Simulation summary

[optB88-vdW//rev-vdW-DF2] the reaction AlH(N(CH3)3)* → Al(N(CH3)3)* + H* on Co(0001) (remark: the same calculation in rev-vdW-DF2 missed its lab check): activation barrier relative to the adsorbed reactant = 0.03 eV